| crystal | space group | case | method | remark | result |
|---|---|---|---|---|---|
| zinc blende GaN co-doped with 25% Zn and 25% Si on the cation sites | - | stress-free, Ga₂₄Zn₁₂Si₁₂N₄₈ SQS supercell, one configuration | HSE06 on r2SCAN+rVV10 geometries | this method missed its lab check | calculated electronic band gap (counting any defect levels) 2.69 eV |
| pristine Rh(111) | - | C atom (in CH3In; bonded to 3 H and In) of reacted InMe3 (split into CH3In (on Rh) and 2 × CH3 (on Rh)), surface coverage 1.01 nm⁻² | RPBE ΔSCF on r2SCAN+rVV10 geometries | not checked against measurements; other products may be lower; a charge-transfer final state, so the main line may lie higher | C 1s binding energy shift with respect to C bound to 3 H and one In in gaseous trimethylindium after addition of the adsorbate-free substrate's work function -0.58 eV |
| CO2 adsorbed on Si0.5Ge0.5(100)-(2×1), with one Cl on each dimer atom | - | coverage 0.82 per nm², intact | rev-vdW-DF2//r2SCAN+rVV10 | not checked against measurements; one random arrangement of the alloy | adsorption energy, defined as E(adsorbate/surface) − E(surface) − E(free adsorbate) -0.12 eV |
| surface reaction Ti(C₂H₅)Br₃_ads → TiBr₃_ads + C₂H₅_ads on Al₃Ti(110), Al termination | - | - | r2SCAN+rVV10//rev-vdW-DF2 | this method puts whole depositions too far uphill; may include the slab's own magnetism; the program warned about an electronic state | energy of reaction with all species adsorbed separately 0.18 eV |
| cobalt | Fm3̄m | unsupported nanowire of diameter 0.59 nm with its axis along [100], made, 9 atoms per unit cell, T = 300 K, transport along the wire axis | GGA-PBEsol | not checked against measurements; a lower magnetic state may have been missed | ballistic Landauer conductance at μ − E_F = -0.2 eV 5.59 G₀; ballistic Landauer conductance at μ − E_F = -0.1 eV 6.13 G₀; ballistic Landauer conductance at μ − E_F = +0.1 eV 7.44 G₀; ballistic Landauer conductance at μ − E_F = +0.2 eV 9.71 G₀ |
| a-InGaZnO (In:Ga:Zn = 1:4:1) | - | Ga atom (bonded to 4 O; 3.35 Å from the defect) at an O vacancy (charge +2; the missing O was bonded to 1 In and 2 Ga; nearest metals Ga at 2.6 Å, In at 2.7 Å, Ga at 3.1 Å, Ga at 3.3 Å and Zn at 3.4 Å) | HSE06 on r2SCAN geometries | such values missed their lab check; a learned potential made the glass; includes a lasting rearrangement of the glass | ⁷¹Ga NMR quadrupolar coupling parameter C_Q -10.7 MHz |
| •Si≡(Ge,O,Si) dangling bond near the interface of the HfO₂/SiO₂/Si₀.₇₅Ge₀.₂₅(001) stack with the Si₀.₇₅Ge₀.₂₅ strained to Si | - | 0.6 Å into the Si0.75Ge0.25 from interface 1, the upper (001) face of Si0.75Ge0.25 against SiO2, total charge 0, reaction: Si• + H2S → Si-SH + H | r²SCAN | one path at one site in one model; the released atom ends up bonded, not free; not checked against measurements | initial-state energy relative to the isolated neutral dangling bond and gas-phase H₂S 0.71 eV; final-state energy on the reaction path, measured from the unreacted neutral dangling bond and isolated H₂S 0.71 eV |
| gas-phase dissociative ionization e⁻ + RuCpCl(CO)2 → RuCp(CO)2 + Cl⁺ + 2 e⁻ | - | - | r2SCAN-D4//ωB97X-D3(BJ) | not checked against measurements | thermodynamic threshold energy at 0 K 16.34 eV |
| gaseous Ge(nacnac)2 | - | nacnac: N,N'-dimethyl-2,4-pentanediiminato | ωB97M-V//PBE0-D3(BJ) | spin-contaminated; a ground state's spin is unsure | ground-state spin multiplicity 1 |
| reaction Ru(PhEt)(chd)* → Ru(cyclo[CH2CHCHCHCHCH])(PhEt)* + H* on Ru(10-15) | - | PhEt: ethylbenzene, chd: 1,3-cyclohexadiene | rev-vdW-DF2 | this method puts whole depositions too far uphill; a bond is so stretched that an adsorbate may be little more than its pieces | energy of reaction with all species adsorbed separately -0.44 eV |
| rhombohedral indium monoselenide | - | Taᵢ | HSE | a lower state may be missing; a further charge may be stable; this method missed its lab check | lowest stable net charge -1 e |
| Cl adsorbed on clean Ir(111), coverage 7.9 nm⁻² | - | 0.76 nm² surface cell | r2SCAN+rVV10 | from a provisional projection | mean ICOHP per Cl–Ir bond for Cl adsorbed in an fcc hollow and coordinated to 3 Ir -1.98 eV; average Cl-Ir bond order (ICOBI) for added Cl at an fcc hollow site bonded to 3 Ir 0.29 |
| amorphous Si3N4 with 4.3 F and 4.3 NH per nm² | - | band of the N-H stretch of hydrogen-bonded NH bonded to two Si (one mode per cell), cell area 1.2 nm² | rev-vdW-DF2 | one small patch, and a learned potential made the glass | mean bond distance of the stretching bonds 1.025 angstrom |
| monoclinic hafnium oxide | P2₁/c | As_O, O sublattice position coordinated by 4 Hf atoms, mean separation 2.20 Å, total spin magnetization 0 μB (charge state +3), 1 μB (charge state +2), metastable state of the +2 defect | r2SCAN + one-dimensional multiphonon theory with HSE06 coupling | it has rearranged away from the named sites; one charge is never the lowest (negative U); from an extrapolated curve; near or past the s-wave limit, so it only shows fast capture; such values missed their lab check badly, and real capture can be far faster | direct non-radiative multiphonon capture cross-section for electrons at 300 K, defect initially in charge state +3 1.7e-13 cm² |
| beta-molybdenum disilicide | P6₂22 | I_Si | HSE | this charge state isn't settled | d_min(I–Mo), q = +3 2.60 angstrom; displacement of I from the lattice site in charge state +3 0.01 angstrom; d_min(I–Mo), q = +2 2.60 angstrom; displacement of I from the lattice site in charge state +2 0.02 angstrom; d_min(I–Mo), q = +1 2.61 angstrom; displacement of I from the lattice site in charge state +1 0.03 angstrom |
| gaseous MgCl(NEt2)⁺ | - | doublet, cation of: chloro(diethylamido)magnesium | ωB97X-D3(BJ) | - | charge on the Mg atom from Hirshfeld population analysis (HPA) 0.74 e; charge on the Cl atom from Hirshfeld population analysis (HPA) -0.30 e; diethylamido (NEt2) Hirshfeld group charge 0.56 e; Hirshfeld spin density on Mg 0.04; Hirshfeld spin density on Cl 0.00; diethylamido ligand spin population (Hirshfeld) 0.96 |